First-principles data

compound  case  theory  remark  length of the Sr–Cl bond formed in the reaction, in the product geometry [angstrom]
hydroxylated tetragonal SrTiO3(001), SrO-ended, with 3.3 OH that bridge two Sr and 3.3 lattice OH per nm²  etch step *Sr + *OH + HCl(g) → *Sr-Cl + H2O(g) (HCl turning OH into H2O, with its Cl going to Sr), 1.21 nm² cell  r²SCAN+rVV10  the surface is metastable, as it has a lower form  2.84